Simulation summary

Hf3Cu [P4/mmm]
functional: PET-OMat-S (machine-learned potential)
remark: without LO-TO splitting
highest-frequency Γ mode without LO–TO splitting: 150 cm-1

strontium orthoplumbate [P21/m], lattice parameters set to Sr2GeO4 values
functional: GGA-PBEsol
remark: without LO-TO splitting
highest-frequency Γ mode without LO–TO splitting: 729 cm-1

RaPbSO6 [P312]
functional: r²SCAN
remark: without LO-TO splitting
highest-frequency Γ mode without LO–TO splitting: 704 cm-1

NbTiSiGe3 [C2]
functional: GGA-PBEsol
remark: without LO-TO splitting
highest-frequency Γ mode without LO–TO splitting: 352 cm-1

NaGaP2Se3S3 [P1]
functional: PET-OMat-S+D3(BJ) (machine-learned potential)
remark: without LO-TO splitting
highest-frequency Γ mode without LO–TO splitting: 539 cm-1

TaIr5Al4 [P4/mmm]
functional: PET-OMAD-S (machine-learned potential)
remark: without LO-TO splitting
highest-frequency Γ mode without LO–TO splitting: 419 cm-1

In2GaAl2N5 [I-4m2]
functional: GGA-PBEsol
remark: without LO-TO splitting
highest-frequency Γ mode without LO–TO splitting: 712 cm-1

Mg3Zn2Sn [P4/mmm]
functional: HSE
remark: without LO-TO splitting
highest-frequency Γ mode without LO–TO splitting: 225 cm-1

Ni2Sn [Fd-3m]
functional: HSE
remark: without LO-TO splitting
highest-frequency Γ mode without LO–TO splitting: 340 cm-1

ZnTl2SiP4 [I-42m]
functional: GGA-PBEsol
remark: without LO-TO splitting
highest-frequency Γ mode without LO–TO splitting: 439 cm-1

LaMnGe [P4/nmm]
functional: GGA-PBEsol
remark: without LO-TO splitting
highest-frequency Γ mode without LO–TO splitting: 252 cm-1

Ga2AlP2As [Imm2], (010)-plane biaxial strain: +3%
functional: r²SCAN
remark: without LO-TO splitting
highest-frequency Γ mode without LO–TO splitting: 418 cm-1

TiV4W [F-43m]
functional: PET-OMat-S (machine-learned potential)
remark: without LO-TO splitting
highest-frequency Γ mode without LO–TO splitting: 375 cm-1

BaSrSeTe [R3m]
functional: PET-MAD-S 1.6 (machine-learned potential)
remark: without LO-TO splitting
highest-frequency Γ mode without LO–TO splitting: 142 cm-1

W3Ta8Mo [Immm]
functional: HSE
remark: without LO-TO splitting
highest-frequency Γ mode without LO–TO splitting: 220 cm-1

Hg2Zn2SSe3 [R3m]
functional: optPBE-vdW
remark: without LO-TO splitting
highest-frequency Γ mode without LO–TO splitting: 254 cm-1